Simulation summary

1. α-cristobalite SiO2(101) surface with 4.9 single silanol groups per nm², band of the O-H stretch of OH bonded to Hf and Si (one mode per cell) at the reacting site after the step Hf-O-H* + Ti(OMe)4 → Hf-O-Ti(OMe)3* + MeOH (earlier: HfCl4 binds at O-H and loses Cl as HCl, then H2O replaces the grafted group's Cl with OH, releasing HCl (three times)), supercell cross-section 1.6 nm²: GGA-PBEsol (remark: not checked against measurements; the product may have lower forms; rough, from few k-points) infrared intensity (per cell, summed over both in-plane directions) 160 km/mol